Simulation summary

hydroxylated monoclinic ZrO2(001), with 7.5 bridging OH per nm², reaction O-H* + Zr(NMe2)4 → O-Zr(NMe2)3* + HNMe2 (first ligand exchange), 1.07 nm² cell by rev-vdW-DF2//r²SCAN+rVV10 (remark: not checked against measurements) -> reaction energy at the most stable site found, from separated reactants to separated products -2.37 eV
Si0.5Ge0.5(100)-(2×1) with one F per dimer atom, etch step (*Ge)SiF3 + *Ge-F → *Ge + *Ge + SiF4(g) (SiF4 leaving, with a neighbour's F; once the site has reacted with 2 F2), at a site where one Si atom starts bonded to F at 1.56, F at 1.59, F at 1.59, Ge at 2.36 Å, 1.22 nm² cell by HSE06-D3(BJ)//r²SCAN+rVV10 (remark: not checked against measurements; one random arrangement of the alloy) -> ΔE_rxn (to adsorbed products) -0.73 eV
reaction HI* + Br* → HBr* + I* on Mo(110) precovered with 6.2 I per nm², 1.12 nm² cell by r²SCAN+rVV10//rev-vdW-DF2 (remark: not checked against measurements) -> ΔrE for separately adsorbed species -0.02 eV
SiFCH3(ads) → CH3(ads) + SiF(ads) on Si-terminated t-WSi2(112) by r²SCAN+rVV10//rev-vdW-DF2 (remark: not checked against measurements; the surface itself rearranges) -> ΔrE for separately adsorbed species -0.13 eV
the reaction SiH4* → SiH3* + H* on Si-terminated C54-TiSi2(111) precovered with 3.7 N(CH3)2 per nm², 1.36 nm² cell by RPBE//rev-vdW-DF2 (remark: not checked against measurements; an adsorbed state may be short-lived; it may split as it lands) -> ΔrE for separately adsorbed species 0.26 eV
amorphous Si3N4 with 4.3 NH2 and 4.3 NH per nm², reaction [C5H7O2]* + TiCl4 → Cl* + [C5H7O2]TiCl3 at a full inhibitor layer of acetylacetone (enol) (bound by Hacac + NH2* → C5H7O2* + NH3; 3.4 per nm²), 1.16 nm² cell by HSE06-D3(BJ)//r²SCAN+rVV10 (remark: not checked against measurements; its edge-sharing tetrahedra may be unusually reactive; one patch of a glass that a learned potential made; the slab has a lower form) -> ΔE_rxn (separated reactants → adsorbed products) -1.34 eV, ΔEr for non-interacting reactants going to non-interacting products -0.30 eV
amorphous Al2O3 with 7.2 OH/nm², reaction MoCl5 → MoCl4* + Cl* at a full inhibitor layer of 1,3-diisopropylimidazol-2-ylidene (bound by IiPr → IiPr*; 0.9 per nm²), 1.11 nm² cell by rev-vdW-DF2//r²SCAN+rVV10 (remark: not checked against measurements; a product has no bond to the surface, and might desorb; a surface atom is drawn up, over an unknown barrier; one patch of a glass that a learned potential made; the slab has a lower form) -> ΔE_rxn (separated reactants → adsorbed products) -2.05 eV
Si40O40N18C10H14 model of amorphous SiOCN with 11 at.% hydrogen, reaction Si-O + NH3 → Si-NH2 + H-O of one molecule with one Si-O bond, at one 1.62 Å bond picked as typical, with the attacked Si bonded to 3 O and 1 N, and the leaving O to 2 Si at an angle of 120° to the bond by r²SCAN on r²SCAN+rVV10 geometries (remark: the same calculation in r2SCAN+rVV10 missed its lab check on reaction energies; the glass is a bond-switching model; the attacked bond doesn't fully break) -> energy of the product minus that of the free molecule plus the empty glass 1.80 eV